DFT results

Calculations on Sc2CuAgSe4 (Cm, No. 8) (at 1.5 gigapascals) with LDA yield an average volume per atom of 20.1 Å3/atom.